First-principles data

| Crystal | Space group | System | Theory | Remark | Result |
|---|---|---|---|---|---|
| NiTaO₄ | #109 | (110) facet, 7.0 Å thick film | r2SCAN+rVV10 | - | total magnetic moment per atom 0.17 μ_B/atom |
| anticotunnite Li₂O | - | Au atom occupying a Li lattice site (4-fold site), 1 of 32 replaced | HSE06 | - | substitution energy E_sub 4.34 eV |
| NaBaAgSnSe4 | I-4 | (100) surface, 7.4 Å film | optB88-vdW | - | electron affinity χ 4.02 eV |
| ZrV₃Mo₂Ge₄ | #38 | - | r2SCAN | - | Zr–neighbour distance averaged over the 6 closest atoms 2.720 Å |
| Hf₁₀MoGe₅ | #6 | mid pair | HSE06 | - | DOS within ~0.4 eV of EF 0.487 states/eV per atom |
| Ti₉Al₃CN₂ | #164 | - | PBEsol | - | heat of formation -0.92 eV per atom |
| Nb₂Te | #129 | I atom occupying a Te lattice site, 1 of 8 replaced | r2SCAN+D3(BJ) | - | DOS within ~0.4 eV of EF 0.649 states/eV per atom |
| In2GaP2As | Cm | neutral In vacancy (site 4 of 4), 36-atom cell | PBEsol | doubtful | cell spin magnetic moment 0.333 Bohr magnetons; maximum local spin moment 0.102 Bohr magnetons |
| TiTaC2 | P4mm | - | LAK | - | DOS within ~0.4 eV of EF 0.259 states/eV per atom |
| LiLa₂FeO₆ | #148 | Ta atom occupying a La lattice site, 1 of 8 replaced | PBEsol | not the ground state | cell spin magnetic moment 10 Bohr magnetons; maximum local spin moment 1.920 Bohr magnetons |
| Sc₃Ag₂RhGe₃ | #38 | - | PBEsol | - | bulk modulus B0 119 GPa |
| InAl4As3Sb2 | Cm | neutral In-on-As antisite (site 2 of 3), 30-atom cell | r2SCAN | - | average outward relaxation of the first-neighbor shell around the defect 0.147 Å; maximum host-atom displacement 0.229 Å |
| Pd₂S₃ | #59 | - | r2SCAN | doubtful: it includes the strain energy of another functional's geometry | heat of formation -0.35 eV per atom |
| LaAuAsH | #156 | - | PBEsol | - | volume 18.1 Å3/atom |
| InCr3VTe8 | R3m | neutral Te vacancy (next to 3 Cr and 1 In), 26-atom cell, from the pure elements | r2SCAN+rVV10 | doubtful: it includes the strain energy of another functional's geometry | E_form 2.18 eV |
| KBaCoH₆ | #216 | neutral H interstitial, 36 atoms/cell | r2SCAN-L | - | theoretical widest band gap in the vicinity of the Fermi level 1.330 eV; theoretical occupied-unoccupied gap 0.020 eV |